Calculated properties

compound	space group	system	theory	remark	result	expt.
Sr-åkermanite (strontium magnesium disilicate)	P-421m	-	LAK	doubtful: it includes the strain energy of another functional's geometry	E_f -3.30 eV atom⁻¹	formation enthalpy -921.74 kcal/mol, or -3.3309 eV/atom (298 K)
NbMo3S8	Imm2	under biaxial strain of +0.8% in the (010) plane	PBE+D3(BJ)	-	distance from niobium to the furthest atom in its first coordination sphere 2.451 Å; strain along the (010) plane normal -0.222 %	-
BeZn3S4	P3m1	-	GGA-PBE	-	directionally averaged hole effective mass (harmonic mean) 0.496 m_0; G_VRH 37.70 GPa; isotropic Young's modulus in the Voigt–Reuss–Hill (VRH) scheme 97.89 GPa; elastic stiffness constant C11 130.6 GPa; elastic stiffness constant C12 58.31 GPa	-
LaAgTa2O7	I-4m2	uniaxially strained by -1% along [110]	GGA-PBEsol	-	conduction-band effective mass 0.50 m_0	-
ScTeCl	-	sheet, +1.2% uniaxial strain in its plane, at right angles to a shortest lattice vector	r²SCAN	-	softest optical mode frequency at q = 0 (negative if unstable) 32.78 cm^-1	-
Pb2RuHfO6	I4/m	-	GGA-PBE	-	net magnetic moment μ 0.20 μB per atom	-
rock salt mercuric telluride	-	-	GGA-PBEsol	-	electronic density of states at the Fermi level N(EF) 0.558 states/eV per atom; average electron speed at the Fermi level 8.860 10⁵ m/s	-
Rb2PbCdCl6	P4/mmm	lattice fixed to that of Cs2PbCdCl6	HSE06@PBE	-	calculated E_gap 1.85 eV	-